First-principles data

Formula & Space group & Case & measured & Functional & Remark & Result \\
\hline
ScPd$_{5}$In$_{2}$ & I4/mmm & neutral N$_{\mathrm{i}}$, 32-atom supercell, referenced to the pure elements & - & HSE06 & doubtful: it includes the strain energy of another functional's geometry & formation energy 1.40 eV \\
Sr$_{4}$Cd$_{2}$BiSb$_{3}$ & Cm & - & - & PBEsol & - & volume 32.9 Å³/atom \\
ZrS$_{3}$ (zirconium trisulphide) & P2$_{1}$/m & Ag$_{\mathrm{Zr}}$, doped with 25% silver & undoped ZrS3 (ZrSe3 type, P21/m): optical gap = 2.08 eV (single crystal, indirect exciton gap, E perpendicular to b, optical absorption) & rev-vdW-DF2 & doubtful & computed widest gap near the Fermi level 0.713 eV \\
ordered Sn$_{0.5}$Si$_{0.5}$O$_{2}$ & Cmmm & Bi$_{\mathrm{Si}}$, 1 in every 4 substituted & - & PBEsol+D3 & doubtful: it includes the strain energy of another functional's geometry & substitution energy 6.30 eV \\
Ni2CuAl4 & Amm2 & (010) surface, 6.9 Å film & - & PBEsol & - & surface energy 2.04 J/m2 \\
Cs2PbBr4 & C2/m & (100) surface, 18.7 Å film & - & HSE06 & - & mean distance to the nearest neighbour 3.211 Å; distance between the film's outermost nuclei 17.11 Å; shortest distance between two atoms 3.014 Å \\
Mo$_{6}$PtGa & Pm-3 & neutral V$_{\mathrm{Ga}}$, 32-atom supercell & - & HSE06 & - & density of states within about 0.4 eV of the Fermi level 0.611 states/eV per atom \\
Sc6SbS4 & P21/m & Pb substituting for Sb, 1 in 4 & - & PBEsol & - & density of states within about 0.4 eV of the Fermi level 0.600 states/eV per atom \\